Calculated properties

HSE06+D3(BJ) run on MoS2 (No. 186) finished: density of states within about 0.2 eV of the Fermi level = 0.255 states/eV per atom
WC run on Ni2Si (No. 194), lattice parameters set to Pt2Si values finished: density of states within about 0.2 eV of the Fermi level = 0.670 states/eV per atom, largest spin moment on one atom = 0.000 μB
DFT (PBEsol) run on CuMg4PdPt2 (No. 166) finished: density of states within about 0.2 eV of the Fermi level = 0.336 states/eV per atom, shear modulus (Hill average) = 25.58 GPa, Young's modulus (Hill average) = 71.24 GPa, elastic constant C11 = 187.1 GPa, elastic constant C12 = 83.66 GPa, elastic constant C13 = 60.24 GPa
r2SCAN meta-GGA run on AgMo4 (No. 87) finished: density of states within about 0.2 eV of the Fermi level = 0.903 states/eV per atom, shear modulus (Hill average) = 62.69 GPa, Young's modulus (Hill average) = 172.0 GPa, elastic constant C11 = 306.6 GPa, elastic constant C12 = 167.9 GPa, elastic constant C13 = 182.2 GPa